1. MgHgSe2 (Cm), electrons: r2SCAN + spin-orbit coupling Seebeck coefficient at 600 K (doping 1e+18 per cm³) -331 μV/K, Seebeck coefficient at 600 K (doping 1e+19 per cm³) -153 μV/K, Seebeck coefficient at 600 K (doping 1e+20 per cm³) -50 μV/K